First-principles data

diffusion of the pair of substitutional Mg and a vacancy on Al sites along the (211) twin boundary in θ-CuAl2 was studied in DFT (PBEsol) (remark: not checked against measurements), where its defect segregation energy with respect to bulk CuAl2 (negative = bound) equals -0.47 eV.